With DD-PBE0, we obtain for the F_O defect in amorphous InGaZnO4 (O site originally coordinated by Ga (1.89 Å), Zn (2.02 Å) and In (2.18 Å)) (remark: a learned potential made the glass; not checked against measurements; one site in one model) a Fermi level, counted upwards from the conduction band minimum, at which the ion takes two electrons and parts into a neutral O vacancy and a distant ion (charge +1) of 0.43 eV.